First-principles data

formula  symmetry  system  functional  remark  formation energy [eV]
Ta2Nb9  C2/m, monoclinic  neutral point defect V(Nb) (site 4 of 5), 33-atom cell, Nb-rich  r²SCAN+rVV10  -  3.12
AgNi2GaF8  Cmmm, orthorhombic  neutral point defect Ga(Ni), 24-atom cell, from the pure elements  PBEsol  -  -1.94
VPd9Zn2  P4/mmm  neutral V-on-Zn antisite, 48-atom cell, from the pure elements  vdW-DF3-opt2  doubtful: it includes the strain energy of another functional's geometry  -0.14
KIBr2  R-3m, rhombohedral  neutral point defect V(K), 28-atom cell, from the pure elements  PET-OMat-S (machine-learned potential)  -  3.74
NbMo6  R-3, rhombohedral  neutral point defect Mo(Nb), 35-atom cell, Nb-rich  r²SCAN  -  0.31
Mg6LaSc  P4/mmm  neutral Sc-on-Mg antisite (next to 2 La, 10 Mg and 2 Sc), 32-atom cell, from the pure elements  MACE-MPA-0 (machine-learned potential)  -  0.54
Zr2PtS6  P-3m1, trigonal  neutral point defect Pt(Zr), 36-atom cell, from the pure elements  MACE-MPA-0+D3(BJ) (machine-learned potential)  -  4.65
SrRh6GeAs3  P-6m2, hexagonal  neutral point defect As(Rh) (12-fold site), 33-atom cell, from the pure elements  BEEF-vdW  doubtful: it includes the strain energy of another functional's geometry  2.42
ordered Sn0.125Ge0.875  R3, rhombohedral  neutral point defect V(Ge) (site 2 of 3), 32-atom cell, Ge-rich  SevenNet-l3i5 (machine-learned potential)  -  0.83
RbSnCl2I  P-1, triclinic  neutral point defect Rb(i), 30-atom cell, from the pure elements  PBEsol  -  -0.54
Zr4CuGa  I422, tetragonal  neutral point defect Cu(Zr), 24-atom cell, from the pure elements  r²SCAN+SOC  doubtful: it includes the strain energy of another functional's geometry  1.40
BaSrSiO4  P2_1/m, monoclinic  neutral point defect V(Ba), 28-atom cell, from the pure elements  r²SCAN  -  9.79
WTi8CrC10  C2/m, monoclinic  neutral point defect W(Ti) (site 2 of 4), 40-atom cell, from the pure elements  SevenNet-0 (machine-learned potential)  -  1.20
ScInW2O8  P-3m1, trigonal  neutral point defect V(W), 36-atom cell, from the pure elements  r²SCAN  -  3.19
TeOSe  P2_1/m, monoclinic  neutral point defect V(Te), 24-atom cell, from the pure elements  r²SCAN+D3(BJ)-ATM  doubtful: the cell's symmetry or starting geometry may have kept it from a lower structure  2.67
calcite-type FeBO3  -  neutral point defect B(i), 40-atom cell, from the pure elements  PBEsol  doubtful  -0.30
Ga2O3  R3m, rhombohedral  neutral point defect V(O) (site 3 of 3), 35-atom cell, Ga-rich  PBEsol  -  1.78
MgCr2O4  Cmcm, orthorhombic  neutral point defect V(O) (next to 3 Cr and 2 Mg), 42-atom cell, from the pure elements  MS-B86bl  not the ground state; doubtful: it includes the strain energy of another functional's geometry  4.90
WTi5C4Si2  P3m1, trigonal  neutral point defect V(Si) (next to 3 Ti and 3 W), 48-atom cell, from the pure elements  r²SCAN+SOC  doubtful: it includes the strain energy of another functional's geometry  1.76
RaMn2O3  C2/m, monoclinic  neutral point defect V(Mn), 36-atom cell, from the pure elements  r²SCAN  -  1.34
Ir2RhGa6  P-3m1, trigonal  neutral point defect V(Ir), 36-atom cell, from the pure elements  MACE-MPA-0 (machine-learned potential)  -  1.15
TiTe  I4_1md, tetragonal  neutral point defect N(i), 36-atom cell, Ti-rich  MS0  doubtful: it includes the strain energy of another functional's geometry  -0.15
La6ZrO12  R-3, rhombohedral  neutral point defect O(i), 38-atom cell, from the pure elements  r²SCAN  -  0.17
Ag3GaBi3S8  R-3m, rhombohedral  neutral point defect Ga(i), 30-atom cell, from the pure elements  PET-MAD-S 1.6 (machine-learned potential)  -  -1.09